Simulation summary

## Al0.25In0.75P/ZnTe0.5625S0.4375 heterojunction, pseudomorphic on InP(110)
HSE06 + SOC results
valence-band offset (Al0.25In0.75P minus ZnTe0.5625S0.4375): -0.121 eV
theoretical bandgap of Al0.25In0.75P: 1.668 eV
theoretical bandgap of ZnTe0.5625S0.4375: 1.800 eV

## KTaO3/Pb0.5Ca0.5SnO3 heterojunction, pseudomorphic on KTaO3(001)
a dielectric-dependent hybrid + SOC results
valence-band offset (KTaO3 minus Pb0.5Ca0.5SnO3): -0.776 eV
theoretical bandgap of KTaO3: 3.775 eV
theoretical bandgap of Pb0.5Ca0.5SnO3: 3.385 eV

## SrTiO3/CaSnO3 heterojunction, pseudomorphic on CaSnO3(001)
a dielectric-dependent hybrid + SOC results
valence-band offset (SrTiO3 minus CaSnO3): 1.053 eV
theoretical bandgap of SrTiO3: 3.407 eV
theoretical bandgap of CaSnO3: 4.986 eV

## β-Al0.25In0.25Ga1.5O3/β-Ga1.5Al0.5O3 heterojunction, pseudomorphic on β-Al0.25In0.25Ga1.5O3(010)
a dielectric-dependent hybrid + SOC results
remark: this method failed a lab check: barrier for holes
valence-band offset (β-Al0.25In0.25Ga1.5O3 minus β-Ga1.5Al0.5O3): -0.078 eV

## Na0.5Ag0.5TaO3/Ba0.5Pb0.5Hf0.25Ti0.75O3 on Ba0.5Pb0.5Hf0.25Ti0.75O3(001)
a dielectric-dependent hybrid + SOC results
valence-band offset (Na0.5Ag0.5TaO3 minus Ba0.5Pb0.5Hf0.25Ti0.75O3): -0.268 eV
theoretical bandgap of Na0.5Ag0.5TaO3: 3.514 eV
theoretical bandgap of Ba0.5Pb0.5Hf0.25Ti0.75O3: 2.767 eV

## Al0.25Ga0.75N/In0.25Al0.3125Ga0.4375N on GaN(0001)
HSE06 + SOC results
remark: this method failed a lab check: barrier for holes
valence-band offset (Al0.25Ga0.75N minus In0.25Al0.3125Ga0.4375N): -0.171 eV

## β-Ga0.5Al1.5O3/β-Ga1.5Al0.5O3 heterojunction, pseudomorphic on β-Ga0.5Al1.5O3(010)
a dielectric-dependent hybrid + SOC results
remark: this method failed a lab check: barrier for holes
valence-band offset (β-Ga0.5Al1.5O3 minus β-Ga1.5Al0.5O3): -0.240 eV

## Na0.5K0.5TaO3/NaNbO3 heterojunction, pseudomorphic on NaNbO3(001)
a dielectric-dependent hybrid + SOC results
valence-band offset (Na0.5K0.5TaO3 minus NaNbO3): -0.030 eV
theoretical bandgap of Na0.5K0.5TaO3: 4.049 eV
theoretical bandgap of NaNbO3: 3.531 eV

## Pb0.5Ca0.5HfO3/Y0.5Bi0.5Sc0.75Lu0.25O3 heterojunction, pseudomorphic on Y0.5Bi0.5Sc0.75Lu0.25O3(001)
a dielectric-dependent hybrid + SOC results
valence-band offset (Pb0.5Ca0.5HfO3 minus Y0.5Bi0.5Sc0.75Lu0.25O3): 0.117 eV
theoretical bandgap of Pb0.5Ca0.5HfO3: 4.369 eV
theoretical bandgap of Y0.5Bi0.5Sc0.75Lu0.25O3: 4.186 eV

## Ga0.8125Al0.1875N/Ga0.1875Al0.8125N heterojunction, pseudomorphic on GaN(0001)
HSE06 + SOC results
remark: this method failed a lab check: barrier for holes
valence-band offset (Ga0.8125Al0.1875N minus Ga0.1875Al0.8125N): 0.295 eV

## LaScO3/BaTiO3 heterojunction, pseudomorphic on GdScO3(001)
a dielectric-dependent hybrid + SOC results
valence-band offset (LaScO3 minus BaTiO3): -0.152 eV
theoretical bandgap of LaScO3: 6.209 eV
theoretical bandgap of BaTiO3: 3.199 eV

## LaInO3/CaZrO3 on LaInO3(001)
a dielectric-dependent hybrid + SOC results
valence-band offset (LaInO3 minus CaZrO3): 0.561 eV
theoretical bandgap of LaInO3: 4.780 eV
theoretical bandgap of CaZrO3: 5.945 eV

## PbSnO3/Y0.5La0.5ScO3 heterojunction, pseudomorphic on NdScO3(001)
a dielectric-dependent hybrid + SOC results
valence-band offset (PbSnO3 minus Y0.5La0.5ScO3): 0.593 eV
theoretical bandgap of PbSnO3: 3.064 eV
theoretical bandgap of Y0.5La0.5ScO3: 6.266 eV

## Sr0.5Pb0.5Sn0.5Ti0.5O3/KSb0.5Ta0.5O3 heterojunction, pseudomorphic on Sr0.5Pb0.5Sn0.5Ti0.5O3(001)
a dielectric-dependent hybrid + SOC results
valence-band offset (Sr0.5Pb0.5Sn0.5Ti0.5O3 minus KSb0.5Ta0.5O3): 1.191 eV
theoretical bandgap of Sr0.5Pb0.5Sn0.5Ti0.5O3: 3.817 eV
theoretical bandgap of KSb0.5Ta0.5O3: 4.962 eV

## Al0.1875Ga0.8125N/In0.125Ga0.875N on GaN(0001)
HSE06 + SOC results
remark: this method failed a lab check: barrier for holes
valence-band offset (Al0.1875Ga0.8125N minus In0.125Ga0.875N): -0.279 eV

## Ga0.5Al0.5N/Ga0.9375Al0.0625N heterojunction, pseudomorphic on GaN(0001)
HSE06 + SOC results
remark: this method failed a lab check: barrier for holes
valence-band offset (Ga0.5Al0.5N minus Ga0.9375Al0.0625N): -0.282 eV

## ZnSe/Ge0.96875Si0.03125 heterojunction, pseudomorphic on Ge(110)
HSE06 + SOC results
valence-band offset (ZnSe minus Ge0.96875Si0.03125): -1.556 eV
theoretical bandgap of ZnSe: 2.319 eV
theoretical bandgap of Ge0.96875Si0.03125: 0.724 eV

## Ca0.5Ba0.5ZrO3/SrTi0.5Hf0.5O3 heterojunction, pseudomorphic on SrTi0.5Hf0.5O3(001)
a dielectric-dependent hybrid + SOC results
valence-band offset (Ca0.5Ba0.5ZrO3 minus SrTi0.5Hf0.5O3): -0.284 eV
theoretical bandgap of Ca0.5Ba0.5ZrO3: 5.480 eV
theoretical bandgap of SrTi0.5Hf0.5O3: 4.728 eV

## In0.1875Al0.375Ga0.4375N/GaN heterojunction, pseudomorphic on ZnO(0001)
HSE06 + SOC results
remark: this method failed a lab check: barrier for holes
valence-band offset (In0.1875Al0.375Ga0.4375N minus GaN): -0.162 eV

## La0.5Bi0.5ScO3/BaZr0.5Ti0.5O3 on PrScO3(001)
a dielectric-dependent hybrid + SOC results
valence-band offset (La0.5Bi0.5ScO3 minus BaZr0.5Ti0.5O3): 0.924 eV
theoretical bandgap of La0.5Bi0.5ScO3: 3.840 eV
theoretical bandgap of BaZr0.5Ti0.5O3: 4.104 eV

## PbSnO3/KTa0.25Sb0.75O3 on PbSnO3(001)
a dielectric-dependent hybrid + SOC results
valence-band offset (PbSnO3 minus KTa0.25Sb0.75O3): 0.799 eV
theoretical bandgap of PbSnO3: 3.003 eV
theoretical bandgap of KTa0.25Sb0.75O3: 2.384 eV

## KNb0.25Ta0.75O3/Ba0.5Sr0.5Zr0.25Ti0.75O3 heterojunction, pseudomorphic on Ba0.5Sr0.5Zr0.25Ti0.75O3(001)
a dielectric-dependent hybrid + SOC results
valence-band offset (KNb0.25Ta0.75O3 minus Ba0.5Sr0.5Zr0.25Ti0.75O3): -0.214 eV
theoretical bandgap of KNb0.25Ta0.75O3: 3.424 eV
theoretical bandgap of Ba0.5Sr0.5Zr0.25Ti0.75O3: 3.492 eV

## β-Ga1.75In0.25O3/β-Al0.75In0.5Ga0.75O3 heterojunction, pseudomorphic on β-Ga2O3(001)
a dielectric-dependent hybrid + SOC results
remark: this method failed a lab check: barrier for holes
valence-band offset (β-Ga1.75In0.25O3 minus β-Al0.75In0.5Ga0.75O3): -0.102 eV

## KTaO3/YScO3 heterojunction, pseudomorphic on LaGaO3(001)
a dielectric-dependent hybrid + SOC results
valence-band offset (KTaO3 minus YScO3): -0.126 eV
theoretical bandgap of KTaO3: 3.861 eV
theoretical bandgap of YScO3: 6.859 eV